{"compound": "ScInTe2H2", "space_group": "No. 25", "system": "in the ScGaTe2H2 lattice", "method": "DFT-PBEsol", "remark": "doubtful: the k-mesh, or the interpolation on it, may be too coarse", "density of states within about 0.2 eV of the Fermi level [states/eV per atom]": 0.203}
{"compound": "L11 NiCu", "system": "external pressure of 1.5 GPa", "method": "PW91", "density of states within about 0.2 eV of the Fermi level [states/eV per atom]": 0.833, "mean Fermi velocity [10⁵ m/s]": 3.567}
{"compound": "hcp Cu", "method": "rSCAN", "density of states within about 0.2 eV of the Fermi level [states/eV per atom]": 0.305, "mean Fermi velocity [10⁵ m/s]": 10.67}
{"compound": "PtNiCu2Al4", "space_group": "No. 47", "system": "-2% (001) biaxial strain", "method": "DFT-PBEsol", "density of states within about 0.2 eV of the Fermi level [states/eV per atom]": 0.259, "energy relative to the unstrained cell [meV/atom]": 3.082, "mean in-plane stress, positive in tension [GPa]": -1.250}
{"compound": "AlAg", "space_group": "Cmmm", "system": "on the lattice of IrAg", "method": "DFT-PBEsol", "density of states within about 0.2 eV of the Fermi level [states/eV per atom]": 0.305, "mean Fermi velocity [10⁵ m/s]": 10.65}
{"compound": "Sr2RuSnO6", "space_group": "No. 87", "system": "+0.5% axial strain in the [001] direction", "method": "DFT-PBEsol", "density of states within about 0.2 eV of the Fermi level [states/eV per atom]": 0.498, "spin polarisation near the Fermi level [%]": -99.66, "largest spin moment on one atom [μB]": 1.056, "energy relative to the unstrained cell [meV/atom]": 0.278, "uniaxial stress, positive in tension [GPa]": 1.173}
{"compound": "L12 PtFe3", "space_group": "No. 221", "method": "DFT-PBE", "density of states within about 0.2 eV of the Fermi level [states/eV per atom]": 1.121, "mean Fermi velocity [10⁵ m/s]": 3.083, "spin polarisation near the Fermi level [%]": -62.13, "largest spin moment on one atom [μB]": 2.722, "measured": "ordered moment = 2.7 μB (ordered fcc, for Fe)"}
{"compound": "AuCu2", "space_group": "No. 139", "system": "+1% uniaxial deformation along [110], cell otherwise fixed", "method": "DFT-PBEsol", "density of states within about 0.2 eV of the Fermi level [states/eV per atom]": 0.302, "mean Fermi velocity [10⁵ m/s]": 10.26, "energy relative to the unstrained cell [meV/atom]": 0.889, "uniaxial stress, positive in tension [GPa]": 2.465}
{"compound": "Hf3ZrC2N2", "space_group": "No. 139", "system": "-1.5% (001) biaxial strain", "method": "DFT-r2SCAN", "density of states within about 0.2 eV of the Fermi level [states/eV per atom]": 0.206, "energy relative to the unstrained cell [meV/atom]": 11.68, "mean in-plane stress, positive in tension [GPa]": -10.45}
{"compound": "2H-Au", "method": "DFT-PBE", "density of states within about 0.2 eV of the Fermi level [states/eV per atom]": 0.303, "mean Fermi velocity [10⁵ m/s]": 12.88, "shear modulus (Hill average) [GPa]": 25.77, "Young's modulus (Hill average) [GPa]": 72.97, "elastic constant C11 [GPa]": 189.2, "elastic constant C12 [GPa]": 138.4, "measured": "Au (Fm-3m): Young's modulus = 77 GPa (298 K, commercial purity); Au (fcc, Fm-3m): shear modulus = 28 GPa (293 K)"}
{"compound": "Si4C3Ge", "space_group": "No. 156", "method": "rSCAN", "density of states within about 0.2 eV of the Fermi level [states/eV per atom]": 0.190}
{"compound": "CoNi2Al6", "space_group": "I4/mmm", "method": "r2SCAN+rVV10", "density of states within about 0.2 eV of the Fermi level [states/eV per atom]": 0.518}
{"compound": "Re3SSe4Te", "space_group": "Cm", "method": "r2SCAN+rVV10", "density of states within about 0.2 eV of the Fermi level [states/eV per atom]": 0.387}
{"compound": "β-Sn", "space_group": "No. 141", "method": "SCAN", "density of states within about 0.2 eV of the Fermi level [states/eV per atom]": 0.471, "mean Fermi velocity [10⁵ m/s]": 13.05}
{"compound": "SnCuPF", "space_group": "No. 123", "method": "WC", "density of states within about 0.2 eV of the Fermi level [states/eV per atom]": 0.139, "shear modulus (Hill average) [GPa]": 38.62, "Young's modulus (Hill average) [GPa]": 99.66, "elastic constant C11 [GPa]": 106.5, "elastic constant C12 [GPa]": 41.89, "elastic constant C13 [GPa]": 40.45}
{"compound": "Mo2RuCu", "space_group": "No. 99", "system": "in the Ti2RuCu lattice", "method": "DFT (LDA)", "density of states within about 0.2 eV of the Fermi level [states/eV per atom]": 1.051, "mean Fermi velocity [10⁵ m/s]": 2.506}
{"compound": "TaNb4N5", "space_group": "Amm2", "system": "+0.8% biaxial strain in the (010) plane", "method": "DFT-PBEsol", "density of states within about 0.2 eV of the Fermi level [states/eV per atom]": 0.095, "energy relative to the unstrained cell [meV/atom]": 3.019, "mean in-plane stress, positive in tension [GPa]": 5.802}
{"compound": "HfTi2CN2", "space_group": "No. 156", "method": "PW91", "density of states within about 0.2 eV of the Fermi level [states/eV per atom]": 0.366}
{"compound": "Li3Ti2Ir3B", "space_group": "No. 160", "system": "in the Li3Zr2Ir3B lattice", "method": "DFT (LDA)", "density of states within about 0.2 eV of the Fermi level [states/eV per atom]": 0.719, "largest spin moment on one atom [μB]": 0.003}
{"compound": "In3AgSn", "space_group": "Cm", "method": "DFT (LDA)", "density of states within about 0.2 eV of the Fermi level [states/eV per atom]": 0.417}
{"compound": "AuMnC2O6", "space_group": "R-3", "system": "at 5 GPa", "method": "DFT (LDA)", "density of states within about 0.2 eV of the Fermi level [states/eV per atom]": 0.389, "spin polarisation near the Fermi level [%]": 99.28, "largest spin moment on one atom [μB]": 3.581}
{"compound": "ZrSi2", "space_group": "No. 70", "method": "revPBE", "density of states within about 0.2 eV of the Fermi level [states/eV per atom]": 0.334}
{"compound": "TiNbN2", "space_group": "No. 123", "system": "-1.6% (001) biaxial strain", "method": "WC", "density of states within about 0.2 eV of the Fermi level [states/eV per atom]": 0.450, "mean Fermi velocity [10⁵ m/s]": 7.861, "energy relative to the unstrained cell [meV/atom]": 12.20, "mean in-plane stress, positive in tension [GPa]": -12.59}
{"compound": "Co2HfSi2", "space_group": "No. 139", "system": "+1.6% equibiaxial strain in (001), other strain components zero", "method": "DFT-PBE", "density of states within about 0.2 eV of the Fermi level [states/eV per atom]": 0.599, "energy relative to the unstrained cell [meV/atom]": 8.911, "mean in-plane stress, positive in tension [GPa]": 6.314}